First-principles data

SrAs2O6 [P63/mcm] / GGA-PBEsol / E_f -1.87 eV per atom
ZnAl4As4Se [R3m] / GGA-PBEsol / effective mass of electrons 0.34 m0
Mn4RhCo3(100) surface [I4/mmm], 4.0 Å thick film / GGA-PBEsol / net magnetization 1.87 μ_B/atom
PaO2(110) surface [Fm-3m], 9.5 Å thick film / GGA-PBEsol / work function φ 2.13 eV
ZrPdAg(110) surface [I4mm], 4.9 Å thick film / r²SCAN / work function φ 4.10 eV
Ni4Zn(10-11) surface [R-3m], 8.6 Å thick film / HSE (remark: doubtful: it includes the strain energy of another functional's geometry) / surface energy per unit area 1.36 J m-2
Sr3Ta2O7 [I4/mmm], Nb-for-Ta substitution (NbTa), site fraction 1/4 / PBEsol+DMFT / largest paramagnetic-state d-shell local moment at long times 0.533 μ_B / largest instantaneous d-electron local moment 1.642 μ_B
Bi3S4 [R-3m], I-for-S substitution (IS) (3-fold site), site fraction 1/16 / rVV10 / DOS within ~0.4 eV of EF 0.400 states/eV per atom
Ga2Te3 [Cm], neutral Ga vacancy defect (VGa), supercell of 35 atoms / GGA-PBEsol / average outward movement of the atoms coordinating the defect site -0.243 Å / maximum displacement of a host atom from its unrelaxed position 0.907 Å
CaMgAgGa [F-43m] / PET-OMAD-S (machine-learned potential) / longitudinal wave velocity of the polycrystalline aggregate 3.864 km s⁻¹ / transverse acoustic velocity vT in polycrystalline form 1.958 km s⁻¹ / θD from elastic constants 238.1 K
SnClBr [Pnma], neutral interstitial H (H_{i}), 24-atom cell, μi = μi(pure element) / MACE-MPA-0 (machine-learned potential) (remark: doubtful: it includes the strain energy of another functional's geometry) / formation energy 1.07 eV
Cd7ZnS5Se3 [P3m1], neutral native Cd interstitial (Cd_{i}), 48-atom cell, μi = μi(pure element) / optB86b-vdW (remark: doubtful: it includes the strain energy of another functional's geometry) / formation energy 1.86 eV
V3C2(010) surface [Cmcm], 9.3 Å thick film / HSE / computed energy band gap 0.00 eV
GeO [Pca2_1] / r2SCAN+rVV10 / effective mass of electrons 0.87 m0
LaIr2Ga2 [P4/nmm], neutral Ir vacancy defect (VIr) (4-fold site), supercell of 30 atoms / r²SCAN / average outward movement of the atoms coordinating the defect site -0.149 Å / maximum displacement of a host atom from its unrelaxed position 0.169 Å
MoRu3Si2, (110) thin film, slab thickness of about 8 Å, indexed in the ordered cell, Ru atoms nearest the surface replaced with Ni / GGA-PBEsol / computed energy band gap 0.00 eV
Ta2Ti3C5 [Immm], (001) surface, 7.7 Å film / HSE / DOS within ~0.2 eV of EF 0.266 states/eV per atom
HfPtNi4 [F-43m], neutral Hf antisite on the Ni site (HfNi), supercell of 24 atoms / GGA-PBEsol / DOS within ~0.4 eV of EF 0.916 states/eV per atom
ordered Hg0.5Zn0.5Te [I-42d] / HSE / mean atomic volume 32.0 Å3/atom
Ti3GaC [P4/mbm], (100) surface, 5.8 Å film / HISS / computed energy band gap 0.00 eV
AgSnMnTe3 [P21/m], (100) surface, 15.1 Å film / GGA-PBEsol / DOS within ~0.2 eV of EF 0.317 states/eV per atom / spin polarization near the Fermi level 88.48 % / largest atomic spin magnetic moment 3.886 μ_B
Sr2Zn6Ga3(10-10) surface [P-62m], 13.3 Å thick film / BEEF-vdW / work function φ 3.43 eV
MoSiC2 [P1], neutral Si antisite on the Mo site (SiMo) (site 1 of 3), supercell of 24 atoms / OFR2 / DOS within ~0.4 eV of EF 0.328 states/eV per atom
Te4AsP3S2 [Cm] / LDA / E_f -0.01 eV per atom